Calculated properties

V3Ag2 (I4/mmm)
functional: r2SCAN+SOC
electronic density of states near the Fermi level (within about 0.2 eV): 0.738 states/eV per atom

CaGeN (P4/nmm, No. 129), +2% uniaxial deformation along [001]
functional: HSE06
electronic density of states near the Fermi level (within about 0.2 eV): 0.146 states/eV per atom
strain energy: 4.916 meV per atom
uniaxial stress σ (positive in tension): 4.834 GPa